Computed values

r2SCAN run on lutetium scandate in No. 140 finished: theoretical bandgap energy = 3.46 eV
LDA run on Ru-Ni compound RuNi in No. 123, +1.5% [100] uniaxial strain finished: theoretical bandgap energy = 0.00 eV
LDA run on titanium vanadium oxide Ti3VO6 in No. 146 finished: theoretical bandgap energy = 0.00 eV
LDA run on strontium calcium titanium oxide Sr2CaTi3O9 in No. 65, uniaxially strained by +2% along [010], zero transverse strain finished: theoretical bandgap energy = 1.78 eV
PBE+D3 run on InGaAsSb in No. 156, biaxial ε∥ = -3.6%, (0001) plane finished: theoretical bandgap energy = 0.00 eV
PBE+SOC run on GaAlNAs in No. 156 finished: theoretical bandgap energy = 0.00 eV
PBEsol run on GeSi9C2 in No. 8, biaxial ε∥ = -3%, (010) plane finished: theoretical bandgap energy = 0.00 eV
LDA run on lanthanum yttrium scandium oxide LaYSc2O6 in No. 164, biaxial ε∥ = +2%, (10-10) plane finished: theoretical bandgap energy = 3.02 eV
PBE run on WGeO4 in Pnna, -0.5% biaxial strain in the (010) plane finished: theoretical bandgap energy = 1.36 eV
PBE0 run on Cd3S2Te in P3m1 finished: theoretical bandgap energy = 1.50 eV
HSE06@PBE run on Mg2STe in No. 156 finished: theoretical bandgap energy = 2.32 eV
GFN1-xTB (tight binding) run on Mo4S3Se5 in No. 6, -1% [100] uniaxial strain (remark: doubtful: it relaxed to a cell whose proportions differ from the given one's by over 8%) finished: theoretical bandgap energy = 1.03 eV